First-principles data

With r²SCAN+rVV10, we obtain for Zr$_5$PbSe$_8$ (C2/m, #12) a density of states within about 0.4 eV of the Fermi level of 0.501 states/eV per atom. With N12, we obtain for ordered ZrTe$_{0.5}$Se$_{0.5}$ (Pmc2$_1$, #26) a density of states within about 0.4 eV of the Fermi level of 0.471 states/eV per atom. With HISS, we obtain for Ba$_6$NiAu (P$\bar{3}$1c, #163) (+2.25% shear strain between [1-100] and [0001]) a density of states within about 0.4 eV of the Fermi level of 0.761 states/eV per atom. With r²SCAN+rVV10, we obtain for Zr3IrCoNiAl3 (P-6) a density of states within about 0.4 eV of the Fermi level of 0.505 states/eV per atom. With PBEsol, we obtain for Fe10CoPd (C2/m) (+2% uniaxial strain along [010]) a density of states within about 0.4 eV of the Fermi level of 0.854 states/eV per atom, a spin polarisation near the Fermi level of -9.65 %, a largest spin moment on one atom of 2.723 μB, an energy relative to the unstrained cell of 1.952 meV/atom and a uniaxial stress, positive in tension of 2.634 GPa. With WC, we obtain for Cr$_3$Rh$_{13}$ (Amm2, #38) (at 16 GPa) a density of states within about 0.4 eV of the Fermi level of 1.084 states/eV per atom and a spin polarisation near the Fermi level of 7.69 %. With HSE06, we obtain for Ta$_2$Mn$_2$FeAl (Cmcm, #63) a density of states within about 0.4 eV of the Fermi level of 0.478 states/eV per atom, a spin polarisation near the Fermi level of -19.17 % and a largest spin moment on one atom of 2.826 μB. Calculations on ordered W$_{0.75}$Mo$_{0.25}$Si$_2$ (Cmmm, #65) (+2.4% biaxial strain in the (010) plane) with r2SCAN yield a density of states within about 0.4 eV of the Fermi level of 0.113 states/eV per atom, an energy relative to the unstrained cell of 23.95 meV/atom and a mean in-plane stress, positive in tension of 11.45 GPa. Calculations on LaYPt$_4$Ni$_6$ (Immm, #71) (no spin) with r2SCAN yield a density of states within about 0.4 eV of the Fermi level of 0.997 states/eV per atom and an energy relative to the ferromagnetic start of 42.57 meV per Ni atom. Calculations on NbVIr$_{10}$ (C2/m, #12) with r²SCAN+SOC yield a density of states within about 0.4 eV of the Fermi level of 0.671 states/eV per atom. Calculations on CaNi3CuB (#191) with PBEsol yield a density of states within about 0.4 eV of the Fermi level of 0.374 states/eV per atom. Calculations on MnCo$_2$Zn (R$\bar{3}$m, #166) with SOGGA11 (remark: not the ground state; doubtful) yield a density of states within about 0.4 eV of the Fermi level of 1.113 states/eV per atom and a largest spin moment on one atom of 2.699 μB. With PBEsol, we obtain for Cu4Ba2SrCaBi4 (C2/m) a density of states within about 0.4 eV of the Fermi level of 0.203 states/eV per atom, a shear modulus (Hill average) of 29.34 GPa, a Young's modulus (Hill average) of 72.57 GPa, a Poisson's ratio (Hill average) of 0.237, a longitudinal speed of sound in a polycrystal of 3.356 km/s and a transverse speed of sound in a polycrystal of 1.971 km/s. Calculations on Ti$_3$TaC$_3$ (Cmcm, #63) (+0.8% biaxial strain in the (010) plane) with HSEsol+SOC yield a density of states within about 0.4 eV of the Fermi level of 0.295 states/eV per atom. Calculations on Ru$_4$CoPtAl$_6$ (P4/mmm, #123) with PBEsol yield a density of states within about 0.4 eV of the Fermi level of 0.607 states/eV per atom. With MGGAC, we obtain for In6NSb5 (Pmm2) a density of states within about 0.4 eV of the Fermi level of 0.081 states/eV per atom. Calculations on Ti5VAg8 (Cmmm) (+1.2% biaxial strain in the (001) plane) with PBEsol (remark: not the ground state) yield a density of states within about 0.4 eV of the Fermi level of 0.737 states/eV per atom, a spin polarisation near the Fermi level of 14.83 %, a largest spin moment on one atom of 2.017 μB, an energy relative to the unstrained cell of 3.851 meV/atom and a mean in-plane stress, positive in tension of 3.020 GPa. With OFR2, we obtain for Ru$_2$CuAl$_6$ (C2/c, #15) (-1.5% uniaxial strain along [010]) a density of states within about 0.4 eV of the Fermi level of 0.471 states/eV per atom. With r2SCAN, we obtain for Ti$_3$VC$_2$P$_2$ (P$\bar{6}$m2, #187) (P-6m2 order with 20% unlike pairs) a density of states within about 0.4 eV of the Fermi level of 0.437 states/eV per atom and an energy relative to the P3m1 order of -0.297 meV/atom. With r²SCAN+SOC, we obtain for ordered InGaSn$_{0.5}$Ge$_{0.5}$Se$_3$ (Amm2, #38) a density of states within about 0.4 eV of the Fermi level of 0.345 states/eV per atom. With PBEsol, we obtain for MnNi$_5$ (Imm2, #44) (remark: not the ground state) a density of states within about 0.4 eV of the Fermi level of 1.696 states/eV per atom, a spin polarisation near the Fermi level of -16.81 % and a largest spin moment on one atom of 2.888 μB. With r²SCAN+rVV10, we obtain for ordered TiSe$_{0.25}$Te$_{1.75}$ (Pm, #6) (on the lattice of Mo4SeTe7) a density of states within about 0.4 eV of the Fermi level of 0.566 states/eV per atom. Calculations on Fe$_5$Co$_3$Ni$_6$ (Cm, #8) with PBEsol yield a density of states within about 0.4 eV of the Fermi level of 1.100 states/eV per atom, a spin polarisation near the Fermi level of -39.09 % and a largest spin moment on one atom of 2.595 μB. With LDA (VWN), we obtain for RhPdIn$_2$ (P4/mmm, #123) (started as P4/mmm (form 1)) a density of states within about 0.4 eV of the Fermi level of 0.465 states/eV per atom.